Sc6Nb2C5 (No. 166) by a sum over the Fermi surface (r2SCAN on LDA's structure, without spin-orbit coupling) → direction-averaged plasma frequency 3.36 eV, ωp,min over all directions 0.71 eV, maximum plasma frequency over all directions 4.08 eV, root-mean-square Fermi speed ⟨v_F²⟩^(1/2) 3.77 10⁵ m/s, resistivity–MFP product 18.7 10⁻¹⁶ Ω m², resistivity × electron MFP, best axis 12.7 10⁻¹⁶ Ω m²
CaRhP (No. 62) by r2SCAN, from the Fermi surface → direction-averaged plasma frequency 3.15 eV
Ti2V2AlC2N (No. 194) by r2SCAN, from the Fermi surface → direction-averaged plasma frequency 1.25 eV
NaBaIr4As4 (No. 65) by r2SCAN+rVV10, from the Fermi surface → direction-averaged plasma frequency 3.26 eV
Zr3O (No. 167) by r2SCAN+rVV10, from the Fermi surface → direction-averaged plasma frequency 2.12 eV
LuTaCN (P4/nmm) by a sum over the Fermi surface (r2SCAN on LDA's structure, without spin-orbit coupling) → direction-averaged plasma frequency 4.78 eV, ωp,min over all directions 1.97 eV, maximum plasma frequency over all directions 5.69 eV, root-mean-square Fermi speed ⟨v_F²⟩^(1/2) 6.60 10⁵ m/s, resistivity–MFP product 15.3 10⁻¹⁶ Ω m², resistivity × electron MFP, best axis 11.2 10⁻¹⁶ Ω m²
Ca7Zn4Ga4 (No. 44) by r2SCAN+rVV10, from the Fermi surface → direction-averaged plasma frequency 3.64 eV
Ca3Pd2 (No. 148) by r2SCAN, from the Fermi surface → direction-averaged plasma frequency 2.62 eV
Nb2MoO3 (P4/mmm) by r2SCAN, from the Fermi surface → direction-averaged plasma frequency 4.53 eV
ThIr2 (No. 227) by r2SCAN, from the Fermi surface → direction-averaged plasma frequency 4.13 eV
CrB-type HfAl by PBEsol, from the Fermi surface → direction-averaged plasma frequency 4.59 eV
NaMo6S8 (P-1) by r2SCAN, from the Fermi surface → direction-averaged plasma frequency 1.31 eV
Lu3IrSiTe2 (No. 160) by r2SCAN, from the Fermi surface → direction-averaged plasma frequency 2.84 eV
BaSi7 (No. 12) by r2SCAN+rVV10, from the Fermi surface → direction-averaged plasma frequency 3.83 eV
FeIr5 (P4/mmm) by r2SCAN, from the Fermi surface → direction-averaged plasma frequency 5.97 eV
MgZr3Fe8 (No. 160) by r2SCAN, from the Fermi surface → direction-averaged plasma frequency 2.55 eV